formula	symmetry	case	theory	E_strain [meV per atom]	average in-plane stress (σ_xx + σ_yy)/2 (tensile > 0) [GPa]
PdAl2	Fm-3m	-1.5% isotropic strain within the (110) plane	MEAM (force field)	2.699	-1.913